Formula	Space group	Theory	Mixing enthalpy with respect to I-42d CuInS<sub>2</sub> and I-42d CuInTe<sub>2</sub> [meV per atom]
Cu2 In2 S3 Te1	C2	optPBE-vdW	24.73